First-principles data

Within hybrid DFT (HSE06), SrMg2Si2 in I4/mmm (on the lattice of BaMg2Si2) is found to have a density of states within about 0.2 eV of the Fermi level of 0.171 states/eV per atom. Pd5Al in C2/m was studied in LAK, where its density of states within about 0.2 eV of the Fermi level equals 0.691 states/eV per atom. AlNi$_2$V in Fm$\bar{3}$m was studied in LAK, where its density of states within about 0.2 eV of the Fermi level equals 0.822 states/eV per atom and its mean Fermi velocity equals 2.568 10⁵ m/s. NiPt$_2$Zn in P4/mmm (in the NiCu$_2$Zn lattice) was studied in DFT (PBEsol), where its density of states within about 0.2 eV of the Fermi level equals 0.924 states/eV per atom and its largest spin moment on one atom equals 0.000 μB. Ge$_2$Pt in Fm$\bar{3}$m was studied in DFT (r2SCAN), where its density of states within about 0.2 eV of the Fermi level equals 0.372 states/eV per atom and its mean Fermi velocity equals 8.085 10⁵ m/s. MoNiO$_3$ in R$\bar{3}$ ((0001) in-plane biaxial strain of +1%) was studied in DFT (PBEsol), where its density of states within about 0.2 eV of the Fermi level equals 0.397 states/eV per atom, its spin polarisation near the Fermi level equals 26.37 %, its largest spin moment on one atom equals 1.089 μB, its energy relative to the unstrained cell equals 1.815 meV/atom and its mean in-plane stress, positive in tension equals 2.833 GPa. AgRh$_2$Y$_3$ in P4/mmm (in the Sc$_3$Rh$_2$Ag lattice) was studied in DFT (r2SCAN), where its density of states within about 0.2 eV of the Fermi level equals 0.516 states/eV per atom, its Drude plasma energy (mean over directions) equals 5.271 eV, its Drude plasma energy (in the basal plane) equals 5.557 eV, its Drude plasma energy (along c) equals 4.644 eV, its resistivity times mean free path, ρλ (mean over directions) equals 11.34 10⁻¹⁶ Ω m² and its resistivity times mean free path, ρλ (in the basal plane) equals 9.846 10⁻¹⁶ Ω m². Within HSEsol+SOC, NbW$_3$ in P4$_2$/mmc is found to have a density of states within about 0.2 eV of the Fermi level of 0.476 states/eV per atom. Nb$_2$Ta$_2$W$_3$ in R$\bar{3}$m was studied in r2SCAN+SOC, where its density of states within about 0.2 eV of the Fermi level equals 0.864 states/eV per atom. Within r2SCAN+rVV10, N$_4$TaV$_2$Zr in P2/m is found to have a density of states within about 0.2 eV of the Fermi level of 0.627 states/eV per atom, a spin polarisation near the Fermi level of 52.54 % and a largest spin moment on one atom of 1.841 μB. AlCuO$_6$Sn$_2$ in R3 (under 8 GPa pressure) was studied in DFT (LDA), where its density of states within about 0.2 eV of the Fermi level equals 0.628 states/eV per atom. PdAl2Se4 in P-42m was studied in rev-vdW-DF2, where its density of states within about 0.2 eV of the Fermi level equals 0.688 states/eV per atom.